Within vdW-DF2, the (10-10) surface of La3AuGa3Ge2 (space group P-62m) (12.6 Å film) (remark: doubtful: it includes the strain energy of another functional's geometry) is found to have an E_surf of 0.59 J/m².

Within PBEsol, a CaLa2Pt2PdSn3(0 1 0) slab (space group Amm2) (13.1 Å thick film) is found to have an E_surf of 1.21 J/m².

a SrVCoP2(1 0 0) slab (space group I-4m2) (5.7 Å thick film) was studied in MACE-MPA-0 (machine-learned potential), where its E_surf equals 1.47 J/m².

Within r2SCAN, a SrRh2Ga2(0 1 0) slab (space group Fddd) (5.2 Å thick film) is found to have an E_surf of 1.35 J/m².

a Sc4HfRu(1 1 0) slab (space group P4/mmm) (9.0 Å thick film) was studied in r²SCAN+SOC (remark: doubtful: it includes the strain energy of another functional's geometry), where its E_surf equals 1.48 J/m².

Within rev-vdW-DF2, a SrPd2ZnAl(1 0 0) slab (space group I-4m2) (8.3 Å thick film) (remark: doubtful: it includes the strain energy of another functional's geometry) is found to have an E_surf of 1.11 J/m².

The (010) surface of Ca3Mg2In3 (space group Immm) (4.9 Å film) was studied in HSE06 (remark: doubtful: it includes the strain energy of another functional's geometry), where its E_surf equals 0.49 J/m².

a Ba2SrPd(0 1 0) slab (space group Immm) (9.1 Å thick film) was studied in rev-vdW-DF2 (remark: doubtful: it includes the strain energy of another functional's geometry), where its E_surf equals 0.43 J/m².

a Zr4NiCu(1 0 0) slab (space group I422) (13.1 Å thick film) was studied in EAM (force field), where its E_surf equals 2.14 J/m².

Within HSE06, a WMo8(1 0 1) slab (space group I4/mmm) (8.9 Å thick film) (remark: doubtful: it includes the strain energy of another functional's geometry) is found to have an E_surf of 3.66 J/m².

a CuAlGe(1 1 0) slab (space group F-43m) (4.1 Å thick film) was studied in r²SCAN+D3(BJ)-ATM+SOC, where its E_surf equals 1.18 J/m².

a BeHgS2(1 0 0) slab (space group Pmn2_1) (3.7 Å thick film) was studied in PBEsol, where its E_surf equals 0.28 J/m².

Within HSE03, the (110) surface of PdNi2Al3 (space group P4/mmm) (4.1 Å film) (remark: doubtful: it includes the strain energy of another functional's geometry) is found to have an E_surf of 1.61 J/m².

a MoIr8(1 0 0) slab (space group I4/mmm) (4.1 Å thick film) was studied in PBEsol, where its E_surf equals 3.33 J/m².

a Ta5W(0 1 0) slab (space group Cmmm) (6.9 Å thick film) was studied in r2SCAN, where its E_surf equals 2.65 J/m².

Within r2SCAN, the (11-20) surface of Ti4C2AsP (space group P-6m2) (4.7 Å film) is found to have an E_surf of 2.28 J/m².

Within BLYP, a Ca2CdAsSb(1 0 0) slab (space group Cmc2_1) (8.8 Å thick film) (remark: doubtful: it includes the strain energy of another functional's geometry) is found to have an E_surf of 0.55 J/m².

Within HSE06, the (0001) surface of Ca4Pd2Au (space group R-3m) (8.1 Å film) (remark: doubtful: it includes the strain energy of another functional's geometry) is found to have an E_surf of 0.49 J/m².

a Pb3CdSeTe3(0 1 0) slab (space group Amm2) (22.0 Å thick film) was studied in PET-OMat-S (machine-learned potential) (remark: doubtful: the cell's symmetry or starting geometry may have kept it from a lower structure), where its E_surf equals 0.31 J/m².

Within PBEsol, the (0001) surface of EuHg3 (space group P63/mmc) (7.6 Å film) (remark: not the ground state) is found to have an E_surf of 0.67 J/m².

a Ti2Te3(0 1 0) slab (space group C2/m) (5.6 Å thick film) was studied in TM (remark: doubtful: it includes the strain energy of another functional's geometry), where its E_surf equals 0.85 J/m².

an Ag2HgGeSSe3(0 1 0) slab (space group Cm) (12.4 Å thick film) was studied in WC (remark: doubtful: it includes the strain energy of another functional's geometry), where its E_surf equals 0.42 J/m².

Within PBEsol, an Ag3Cu2(1 1 0) slab (space group I4/mmm) (7.9 Å thick film) is found to have an E_surf of 1.28 J/m².

Within r2SCAN, the (110) surface of ScCuSnS3 (space group Cmc21) (3.6 Å film) is found to have an E_surf of 0.46 J/m².